- fluorinated wurtzite ZnO(10-10), with 11.9 F per nm², surface Zn atom (bonded to O and 2 F, and to N of the adsorbate; 0.2 Å below the adsorbate-free surface's top heavy atom) beside intact adsorbed SiMe2(NMe2)2, coverage 0.75 per nm²: HSE06 ΔSCF on r²SCAN+rVV10 geometries (remark: its lab check passed, but had no case like this; the surface is metastable, as it has a lower form; its calibration, in a metal, may not carry over; a bond of the surface opens) binding energy Eb of the zinc 2p3/2 level with respect to the vacuum level of the surface without adsorbates (calibrated to one measured line) 1028.06 eV